Task: estimate the DFT (PBEsol) result for Sn substituting for Si at the (113) twin boundary in C54 TiSi2 (1.4 solute atoms per nm², with a the shortest axis and c the longest) (remark: not checked against measurements).
Answer: segregation energy from the same sort of site in bulk TiSi$_2$ (negative if bound) at the most stable site -1.04 eV

Q: What does HSE06 hybrid DFT give for Pd on Zr's site in monoclinic ZrO2 (space group P21/c) (net spin 1 μB at charge -1 and 0 μB at charge -2, in a metastable form at charge -1)?
A: The transition level ε(-/2-) measured from the VBM is 1.84 eV and the transition level ε(-/2-) measured down from the CBM is 3.45 eV.

Q: What does LAK on r2SCAN geometries give for an O atom (bonded to 3 In; 3.44 Å from the defect) at an O vacancy with one H 2.3 Å away (charge -1; as H on metal; the missing O was bonded to 1 In, 1 Ga and 1 Zn; the metals nearest to the vacant site are Ga at 1.6 Å, In at 1.8 Å, Zn at 2.6 Å, Zn at 2.9 Å and Ga at 3.4 Å) in amorphous In-Ga-Zn oxide (In:Ga:Zn = 2:1:1) (remark: such values missed their lab check; a learned potential made the glass; metals trap two of the electrons, and in HSE06 such forms are almost never as stable as charge +1)?
A: The ¹⁷O quadrupolar coupling constant C_Q is 3.52 MHz.

Q: What does r2SCAN+rVV10 with HSE06 band edges + a hydrogenic model with r2SCAN's band mass give for an interstitial silver atom in monoclinic diarsenic tritelluride (remark: a lower state may be missing; spin-orbit coupling matters here, and is left out; less sure for a partly filled d or f shell; this method missed its lab check)?
A: The transition level ε(+/0) measured from the VBM is 0.76 eV and the transition level ε(+/0) measured down from the CBM is 0.00 eV.